| formula | system | functional | remark | partial charge of the reacting Al atom at the transition state from Bader analysis [e] | partial charge of the reacting O atom at the transition state from Bader analysis [e] |
|---|---|---|---|---|---|
| amorphous Al2O3 surface with an OH density of 7.2 nm⁻² | reaction C3H9OSi* + H2 → C3H10OSi + H* at a full inhibitor layer of (diethylamino)trimethylsilane (bound by SiMe3(NEt2) + H* → SiC3H9* + C4H11N; 2.7 per nm²), 1.11 nm² cell | r2SCAN+rVV10 | one patch of a glass that a learned potential made; the slab has a lower form | 2.59 | -1.54 |